With HSE06, we obtain for Na2AgCu3Cl6 (P31m) a calculated bandgap of 2.6 eV. Calculations on an isolated sheet of boron phosphide (BP) (P63/mmc) (thickness of 5 layers) with r2SCAN yield an IP of 5.3 eV. Calculations on the γ-nickel(111) surface (4.0 Å thin film) with PBE yield a magnetic moment of 0.7 Bohr magnetons per atom. With PBEsol, we obtain for LaYNb2O8 (C2) (remark: doubtful) an electron effective mass m* of 1.28 m0. Calculations on Hg2SiO4 (Fddd) with PBE+D3 yield a calculated direct band gap of 1.511 eV. With PBEsol, we obtain for Cd4SeS3 (P-43m) an electron effective mass m* of 0.09 m0. Calculations on the neutral F(i) defect in Sn4S7Se (R3m) (24-atom host supercell) with PBE yield a displacement d_max of the most displaced host atom of 0.830 Å. Calculations on the Hf(Ti) defect in titanium monoboride (TiB) (Pnma) (25% Hf-doped) with SCAN yield a density of states within about 0.4 eV of the Fermi energy of 0.495 states/eV per atom. With TPSS, we obtain for the TiNiGe(100) surface (Pnma) (12.3 Å thin film) a WF of 2.7 eV. With HSE06, we obtain for the TiRuO4(010) surface (Cmmm) (13.3 Å thin film) a magnetic moment of 0.3 Bohr magnetons per atom. Calculations on an isolated sheet of BiSbSeTe2 (P2/m) (layer count 1) with PBE+D3 yield an electron affinity χ of 4.3 eV. With LDA, we obtain for MnZnS2 (P4/mmm) (remark: without LO-TO splitting) a maximum zone-center phonon frequency (no LO-TO splitting) of 287 cm^-1. With PBEsol, we obtain for the Al(Si) defect (next to 2 Ge, 3 Si and 5 W) in W3Ge2Si4 (C2/m) (1 in every 12 substituted) a density of states within about 0.4 eV of the Fermi energy of 0.209 states/eV per atom. With r2SCAN, we obtain for the O(F) defect in α-quartz-type beryllium fluoride (16.7% O-doped) (remark: doubtful: two programs disagree under PBEsol) a change in average atomic volume of 1.596 %. Calculations on the neutral Vac(Nb) defect in ScNbC2 (R-3m) (28-atom supercell, referenced to the pure elements) with r2SCAN yield a ΔE_f of 9.6 eV. Calculations on an isolated sheet of In3GaS4 with MS2 (remark: doubtful) yield an IP of 6.6 eV. Calculations on the neutral Vac(Pb) defect in PbTiO2S (P4mm) (30-atom host supercell) with PBE yield an average outward relaxation of the first-neighbor shell around the defect of 0.159 Å and a displacement d_max of the most displaced host atom of 0.188 Å. With HSE03, we obtain for ScAlIn2O6 (R3) (remark: doubtful: it includes the strain energy of another functional's geometry) a formation energy referenced to the R3c phases of ScInO3 and AlInO3 of 9.833 meV/atom. Calculations on the (001) surface of HfZrO4 (P21/c) (10.7 Å film) with vdW-DF2 (remark: doubtful: it includes the strain energy of another functional's geometry) yield a surface energy γ of 1.5 J/m^2. With PBE+D3(BJ), we obtain for the InGaNAs(11-20) surface (R3m) (7.4 Å thin film) (remark: doubtful: it includes the strain energy of another functional's geometry) a surface energy γ of 0.2 J/m^2. With LDA, we obtain for the GaAlN2(100) surface (Pmn21) (9.5 Å thin film) an electron affinity χ of 3.9 eV. Calculations on the (100) surface of GeSi2 (C2/m) (11.7 Å film, hydrogen-capped) with PBEsol yield an electron affinity χ of 3.7 eV. Calculations on TiGeSi2O8 (Immm) with r2SCAN yield a calculated largest energy gap near the Fermi level of 2.142 eV and a calculated energy of the lowest unoccupied state relative to the highest occupied state of 2.142 eV. With PBEsol, we obtain for the L1₁-ordered PtCu(11-20) surface (6.8 Å thin film) a density of states within about 0.2 eV of the Fermi energy of 0.650 states/eV per atom.